[DFT-PBEsol] MnNi14As (space group P4/mmm), neutral O at an interstitial site, simulation box of 32 atoms: N(E) within ~0.4 eV of E_F = 1.421 states/eV per atom, degree of spin polarisation around E_F = -29.94 %, total spin moment m_s of the cell = 18.04 μ_B, highest spin magnetic moment among all atomic sites = 3.117 μ_B
[DFT-r2SCAN] NiCu5Al2 (space group P4/mmm), neutral Al vacancy (next to 8 Cu and 4 Ni), simulation box of 32 atoms: N(E) within ~0.4 eV of E_F = 0.371 states/eV per atom
[vdW-DF-cx] Al4Hf2ZrC6 (space group R3m), Pb substituting for Al (site 3 of 4), 1 in 16: N(E) within ~0.4 eV of E_F = 0.129 states/eV per atom
[r2SCAN+rVV10] TaFeSi (space group Pnma): N(E) within ~0.4 eV of E_F = 0.638 states/eV per atom